Calculated properties

formula	symmetry	case	functional	remark	result	observed
YScMg14	Cm	-	DFT (r2SCAN)	-	net magnetization 0.00 μ_B/atom	-
BaCa(CO3)2	P21/m	-	DFT (r2SCAN)	-	crystal density 3.70 g cm⁻³; energy above the convex hull of competing phases -3 meV atom⁻¹; cohesive energy (E<sub>coh</sub>) 6.08 eV per atom	density = 3.66 g/cm³ (barytocalcite, measured specific gravity, natural mineral)
LiGdHg2Cd12S16	Cm	-	hybrid DFT (HSE06)	-	calculated E<sub>gap</sub> 2.17 eV	-
orthorhombic Nd<sub>6</sub>GeV<sub>5</sub>O<sub>24</sub>	Imm2	-	DFT (r2SCAN)	4f moments left out; the magnetic order is undecided	net magnetization 0.03 μ_B/atom	-
(10-10)-oriented trigonal Zn<sub>2</sub>Ni<sub>2</sub>Ge surface	P-3m1	non-spin-polarized	DFT (r2SCAN)	-	surface energy 1.51 J m-2	-
(102)-oriented orthorhombic Ru<sub>5</sub>Si<sub>4</sub> surface	Pnma	-	DFT (r2SCAN)	-	WF 4.60 eV	-
monoclinic ZnLi<sub>4</sub>TeO<sub>6</sub>	C2/c	-	hybrid DFT (HSE06)	-	net magnetization 0.00 μ_B/atom	-
orthorhombic Ce<sub>3</sub>Ge<sub>2</sub>Si	Cmcm	-	DFT (r2SCAN)	-	maximum local magnetic moment 1.12 μB; net magnetization 0.00 T; Fermi-level spin polarization magnitude 0.00 %; energy change from FM to the most stable non-FM ordering -11 meV per magnetic atom	-
orthorhombic Ni<sub>2</sub>BaP<sub>4</sub>	-	-	DFT (r2SCAN)	-	volume per atom 17.6 Å^3/atom	-
tetragonal Ca<sub>2</sub>SrSbI<sub>3</sub>	P4/mmm	iodine-site tellurium	the study of a defect (r2SCAN, against HSE06's band edges)	-	defect formation enthalpy at mid-gap E<sub>F</sub> under the growth conditions most favourable to the defect 0.27 eV	-
(100)-oriented tetragonal V<sub>2</sub>NbO<sub>6</sub> surface	P4<sub>2</sub>/mnm	-	DFT (r2SCAN)	-	WF 5.88 eV	-
Ge2As2Te5	P-3m1	-	r2SCAN+D4	-	net magnetization 0.00 μ_B/atom	-